{"formula": "amorphous hydrogenated silicon carbonitride (a-SiCN:H) containing 39 at.% hydrogen (Si36N22C28H54 model)", "case": "reaction Si-C + H2S → Si-SH + H-C of one molecule with one Si-C bond, 3 typical bonds, averaged", "xc": "PBE0-D3(BJ) on r²SCAN+rVV10 geometries", "remark": "barely checked against measurements; the glass is a bond-switching model; probably about 0.2 eV too low, to judge by coupled cluster on molecules; many such bonds gave no path", "transition-state energy (relative to the free gas and the empty glass) [eV]": 2.49, "activation barrier (from the molecule's lowest state beside the bond) [eV]": 2.16}
{"formula": "methylated amorphous SiO2 (a model of SiOCH), with 2.8 Si-CH3 and 1.4 OH per nm²", "case": "reaction O-[C5H15N2Si]* + Ru(EtCp)2 → O-Ru(EtCp)* + [C5H15N2Si]EtCp (Ru(EtCp)2 = bis(ethylcyclopentadienyl)ruthenium) at a full inhibitor layer of tris(dimethylamino)(methyl)silane (bound by SiMe(NMe2)3 + H* → SiC5H15N2* + C2H7N; 0.7 per nm²), 1.45 nm² cell", "xc": "HSE06-D3(BJ)//r²SCAN+rVV10", "remark": "not checked against measurements; from a constrained structure, not a true saddle; one patch of a glass that a learned potential made; the slab may have a lower form", "transition-state energy (relative to the separated reactants) [eV]": 3.72, "activation barrier (from the adsorbed state) [eV]": 4.51}
{"formula": "amorphous HfO2 with 6.7 OH per nm²", "case": "reaction Hf(NMe2)4 → HfC8H24N4(H)* (in which the surface's O-H bond parts, with what it took from the surface in brackets; Hf(NMe2)4 = tetrakis(dimethylamido)hafnium) at a full inhibitor layer of ethanol (bound by EtOH + OH* → C2H5O* + H2O; 5.9 per nm²), less one molecule per cell,, 1.19 nm² cell", "xc": "ωB97M-V//r²SCAN+rVV10", "remark": "not checked against measurements; one patch of a glass that a learned potential made", "transition-state energy (relative to the separated reactants) [eV]": -0.17, "activation barrier (from the adsorbed state) [eV]": 0.80, "shift of the transition-state energy by the inhibitor (inhibited less uninhibited surface, each at its best site) [eV]": 2.47}
{"formula": "amorphous SiOₓ with x = 1.5 (modelled as Si44O66)", "case": "reaction Si-Si + NH3 → Si-NH2 + H-Si of one molecule with one Si-Si bond, at one 2.36 Å bond picked for a low product, with the attacked Si bonded to 2 O and 2 Si, and the leaving Si to 2 O and 2 Si at angles of 97°, 115° and 117° to the bond", "xc": "PBE0-D3(BJ) on r²SCAN+rVV10 geometries", "remark": "barely checked against measurements; the glass is a bond-switching model; other bonds change too; probably about 0.2 eV too low, to judge by coupled cluster on molecules", "transition-state energy (relative to the free gas and the empty glass) [eV]": 2.98, "activation barrier (from the molecule's lowest state beside the bond) [eV]": 3.66}
{"formula": "bare W(110)", "case": "reaction [C4H7O]* + Hf(OtBu)4 → OtBu* + [C4H7O]Hf(OtBu)3* (Hf(OtBu)4 = tetrakis(tert-butoxo)hafnium) at a full inhibitor layer of butanal (bound by butanal → C4H7O* + ½ H2; 4.0 per nm²), less one molecule per cell,, 1.48 nm² cell", "xc": "optB88-vdW//r²SCAN+rVV10", "remark": "not checked against measurements; from a constrained structure, not a true saddle", "transition-state energy (relative to the separated reactants) [eV]": 1.78, "activation barrier (from the adsorbed state) [eV]": 3.23}
{"formula": "clean Mo(110) surface", "case": "reaction [C4H9S]* + AlEt3 → Et* + [C4H9S]AlEt2 (AlEt3 = triethylaluminium) at a full inhibitor layer of butanethiol (bound by BuSH → C4H9S* + ½ H2; 5.9 per nm²), less one molecule per cell,, simulation cell cross-section 1.54 nm²", "xc": "optB88-vdW//r²SCAN+rVV10", "remark": "not checked against measurements; a higher saddle may lie on the way; from a constrained structure, not a true saddle; the top may be a constrained point on the way into the layer", "transition-state energy (relative to the separated reactants) [eV]": 1.62}
{"formula": "clean Cu(111) surface", "case": "reaction HfCp(NMe2)3 → Hf(C5H5)(NMe2)2* + NMe2* (HfCp(NMe2)3 = (cyclopentadienyl)tris(dimethylamido)hafnium) at a full inhibitor layer of CF3COOH (bound by CF3COOH → C2O2F3* + ½ H2; 6.1 per nm²), less one molecule per cell,, simulation cell cross-section 1.48 nm²", "xc": "optB88-vdW//r²SCAN+rVV10", "remark": "not checked against measurements; a surface atom is drawn up, over an unknown barrier; from a constrained structure, not a true saddle; the inhibitors move aside, over an unknown barrier", "transition-state energy (relative to the separated reactants) [eV]": 0.11, "shift of the transition-state energy by the inhibitor (inhibited less uninhibited surface, each at its best site) [eV]": 0.51}
{"formula": "monoclinic ZrO2(-111), hydroxylated (4.5 bridging OH per nm²)", "case": "reaction O-H* + MoCl5 → O-MoCl4* + HCl, simulation cell cross-section 1.33 nm²", "xc": "HSE06-D3(BJ)//r²SCAN+rVV10", "remark": "r2SCAN+rVV10 missed its lab check on barriers; a lower path may exist", "transition-state energy (relative to the separated reactants) [eV]": -2.44}
{"formula": "clean Co(0001) surface", "case": "reaction [C5H14NSi]* + Hf(NMe2)4 → NMe2* + [C5H14NSi]Hf(NMe2)3* (Hf(NMe2)4 = tetrakis(dimethylamido)hafnium) at a full inhibitor layer of (dimethylamino)trimethylsilane (bound by SiMe3(NMe2) → SiC5H14N* + ½ H2; 2.0 per nm²), simulation cell cross-section 1.47 nm²", "xc": "r²SCAN+rVV10", "remark": "not checked against measurements; a structure isn't fully relaxed; from a constrained structure, not a true saddle", "transition-state energy (relative to the separated reactants) [eV]": 1.44, "activation barrier (from the adsorbed state) [eV]": 2.31}
{"formula": "amorphous Si3N4 with 4.3 NH2 and 4.3 NH per nm²", "case": "reaction [C2H3O2]* + HfCl4 → Cl* + [C2H3O2]HfCl3 at a full inhibitor layer of acetic acid (bound by AcOH + NH2* → C2H3O2* + NH3; 4.3 per nm²), less one molecule per cell,, 1.16 nm² cell", "xc": "ωB97M-V//r²SCAN+rVV10", "remark": "not checked against measurements; its edge-sharing tetrahedra may be unusually reactive; one patch of a glass that a learned potential made; the slab has a lower form", "transition-state energy (relative to the separated reactants) [eV]": 0.05, "activation barrier (from the adsorbed state) [eV]": 2.37, "reaction energy (from the separated reactants to the adsorbed products) [eV]": -1.46, "reaction energy (from the separated reactants to the separated products) [eV]": 0.04}
{"formula": "clean Ru(0001) surface", "case": "reaction [C4H9S]* + Hf(OtBu)4 → OtBu* + [C4H9S]Hf(OtBu)3 (Hf(OtBu)4 = tetrakis(tert-butoxo)hafnium) at a full inhibitor layer of butanethiol (bound by BuSH → C4H9S* + ½ H2; 5.7 per nm²), less one molecule per cell,, simulation cell cross-section 1.57 nm²", "xc": "rev-vdW-DF2//r²SCAN+rVV10", "remark": "not checked against measurements; a surface atom is drawn up, over an unknown barrier; an inhibitor lifts off the surface, over an unknown barrier; from a constrained structure, not a true saddle", "transition-state energy (relative to the separated reactants) [eV]": 6.16, "activation barrier (from the adsorbed state) [eV]": 6.87}
{"formula": "a-Al2O3 (7.2 OH/nm²)", "case": "reaction O-H* + MoO2Cl2 → O-MoO2Cl* + HCl at a full inhibitor layer of benzenethiol (bound by PhSH + OH* → C6H5S* + H2O; 2.7 per nm²), less one molecule per cell,, simulation cell cross-section 1.11 nm²", "xc": "rev-vdW-DF2//r²SCAN+rVV10", "remark": "not checked against measurements; one patch of a glass that a learned potential made; the slab has a lower form", "transition-state energy (relative to the separated reactants) [eV]": 0.15, "activation barrier (from the adsorbed state) [eV]": 1.34, "reaction energy (from the separated reactants to the adsorbed products) [eV]": -0.16, "reaction energy (from the separated reactants to the separated products) [eV]": 0.02}
{"formula": "hydrogenated amorphous silicon carbonitride (SiCN:H) with 21% H (modelled as Si46N32C26H28)", "case": "reaction Si-C + HF → Si-F + H-C of one molecule with one Si-C bond, at one 1.96 Å bond picked for a low transition state, with the attacked Si bonded to 1 N and 3 C, and the leaving C to 4 Si at angles of 85°, 110° and 132° to the bond", "xc": "rev-vdW-DF2 on r²SCAN+rVV10 geometries", "remark": "barely checked against measurements; the glass is a bond-switching model; this glass's gap and easiest reactions may be those of defects; probably about 0.2 eV too low, to judge by coupled cluster on molecules", "transition-state energy (relative to the free gas and the empty glass) [eV]": 0.25, "activation barrier (from the molecule's lowest state beside the bond) [eV]": 0.97}
{"formula": "bare TiN(100) slab", "case": "reaction [C5H7O2]* + Hf(NMe2)4 → NMe2* + [C5H7O2]Hf(NMe2)3* (Hf(NMe2)4 = tetrakis(dimethylamido)hafnium) at a full inhibitor layer of acetylacetone (enol) (bound by Hacac → C5H7O2* + ½ H2; 3.4 per nm²), simulation cell cross-section 1.78 nm²", "xc": "r²SCAN+rVV10", "remark": "not checked against measurements; from a constrained structure, not a true saddle", "transition-state energy (relative to the separated reactants) [eV]": 2.91}
{"formula": "bare C54-TiSi2(001)", "case": "reaction MoCl5 → MoCl4* + Cl* at a full inhibitor layer of (dimethylamino)trimethylsilane (bound by SiMe3(NMe2) → SiC3H9* + C2H6N*; 1.3 per nm²), 1.57 nm² cell", "xc": "r²SCAN+rVV10", "remark": "not checked against measurements; from a constrained structure, not a true saddle; the slab has a lower form", "transition-state energy (relative to the separated reactants) [eV]": -5.34, "activation barrier (from the adsorbed state) [eV]": 1.48, "shift of the transition-state energy by the inhibitor (inhibited less uninhibited surface, each at its best site) [eV]": 1.91}
{"formula": "BPSG oxide with atomic ratios B/Si = 3/14 and P/Si = 2/14 (simulation cell Si28B6P4O75)", "case": "reaction P=O + H2O → P(OH)-OH of one molecule with one P=O bond, at one 1.46 Å P=O bond of the attacked PO4 unit, selected for low transition-state energy, the doubly bonded O bound to 1 P", "xc": "r²SCAN on r²SCAN+rVV10 geometries", "remark": "barely checked against measurements; the glass is a bond-switching model; other bonds change too; probably about 0.2 eV too low, to judge by coupled cluster on molecules; a higher saddle may lie on the way", "transition-state energy (relative to the free gas and the empty glass) [eV]": 0.55, "activation barrier (from the molecule's lowest state beside the bond) [eV]": 0.55}
{"formula": "amorphous Ta2O5 with 4.7 OH per nm²", "case": "reaction MoCl5 → MoCl4* + Cl* at a full inhibitor layer of acetic acid (bound by AcOH + OH* → C2H3O2* + H2O; 3.9 per nm²), less one molecule per cell,, 1.27 nm² cell", "xc": "rev-vdW-DF2//r²SCAN+rVV10", "remark": "not checked against measurements; one patch of a glass that a learned potential made; the slab has a lower form", "transition-state energy (relative to the separated reactants) [eV]": -0.49, "activation barrier (from the adsorbed state) [eV]": 0.91}
{"formula": "amorphous HfAl2O5", "case": "reaction Al-O + H2O → Al-OH + H-O of one molecule with one Al-O bond, mean over 2 typical bonds", "xc": "r²SCAN+rVV10", "remark": "barely checked against measurements; a learned potential made the glass; probably about 0.2 eV too low, to judge by coupled cluster on molecules; the search is unsure in glasses with a metal; many such bonds gave no path; the molecule may have easier ways to react; at some sites the attacked bond doesn't fully break; at some sites a higher saddle may lie on the way; at some sites it includes a lasting rearrangement of the glass", "transition-state energy (relative to the free gas and the empty glass) [eV]": 1.26}
{"formula": "amorphous TiO2 with 4.1 OH per nm²", "case": "reaction O-H* + Ru(tmm)(CO)3 → O-Ru(CO)3(tmm·H)* (Ru(tmm)(CO)3 = tricarbonyl(trimethylenemethane)ruthenium) at a full inhibitor layer of butanethiol (bound by BuSH + OH* → C4H9S* + H2O; 2.7 per nm²), 1.46 nm² cell", "xc": "optB88-vdW//r²SCAN+rVV10", "remark": "not checked against measurements; a higher saddle may lie on the way; a surface atom is drawn up, over an unknown barrier; an unconfirmed saddle; one patch of a glass that a learned potential made", "transition-state energy (relative to the separated reactants) [eV]": 0.78, "activation barrier (from the adsorbed state) [eV]": 1.73, "shift of the transition-state energy by the inhibitor (inhibited less uninhibited surface, each at its best site) [eV]": 0.68}
{"formula": "organosilicate glass (SiCOH) with CH2 as a quarter of its bridges (modelled as Si32C16O48H32)", "case": "reaction Si-C + H2O → Si-OH + H-C of one molecule with one Si-C bond, mean over 3 typical bonds", "xc": "r²SCAN on r²SCAN+rVV10 geometries", "remark": "barely checked against measurements; the glass is a bond-switching model; probably about 0.2 eV too low, to judge by coupled cluster on molecules", "transition-state energy (relative to the free gas and the empty glass) [eV]": 2.06, "activation barrier (from the molecule's lowest state beside the bond) [eV]": 2.37}
{"formula": "amorphous WO3 slab with a surface OH density of 4.1 per nm², modeling the native oxide on tungsten", "case": "reaction Hf(NMe2)4 → HfC8H24N4(H2)* (in which the surface's O-H bond parts, with what it took from the surface in brackets; Hf(NMe2)4 = tetrakis(dimethylamido)hafnium) at a full inhibitor layer of acetic acid (bound by AcOH + OH* → C2H3O2* + H2O; 3.4 per nm²), less one molecule per cell,, simulation cell cross-section 1.46 nm²", "xc": "rev-vdW-DF2//r²SCAN+rVV10", "remark": "not checked against measurements; one patch of a glass that a learned potential made", "transition-state energy (relative to the separated reactants) [eV]": -0.51, "activation barrier (from the adsorbed state) [eV]": 0.75, "reaction energy (from the separated reactants to the adsorbed products) [eV]": -2.78}